α-quartz SiO2 (P3221), C on Si's site next to interstitial Li, charge 0, C1 symmetry by HSE06 at r2SCAN's lattice → average C–O bond length over 2 bonds to the defect C 1.339 Å
monoclinic HfO2 (P21/c), C on O's site next to Mg on Hf's site, charge +1, at a 3-fold site of O, C1 symmetry by HSE06 at r2SCAN's lattice → average C–O bond length over 2 bonds to the defect C 1.414 Å
corundum (Al2O3), carbon-magnesium pair (C_O–Mg_Al), charge state +1, C1 symmetry by HSE06 at r2SCAN's lattice → average C–O bond length over 2 bonds to the defect C 1.541 Å, defect bond length d_Mg-O (shortest) 1.873 Å